First-principles data

formula; space group; system; functional; remark; result
RbSb; P21/c; Si_Sb (8-fold site), 1 in 16; r2SCAN; -; "net spin moment of the cell 1 μB; largest spin moment on one atom 0.290 μB"
Rb2MgMnF6; Fm-3m; In substituting for Mg, 1 in 4; r2SCAN+rVV10; doubtful: the run may have ended in a false, metastable or unconverged electronic or spin state; net spin moment of the cell 21 μB
FeIr3; P4/mmm; Pb_Ir (site 2 of 2), 1 in 24; PBEsol; doubtful; net spin moment of the cell 0.421 μB
UAl3; Pm-3m; Si substituting for Al, 1 in 24; LDA; "not the ground state; doubtful"; net spin moment of the cell 14.84 μB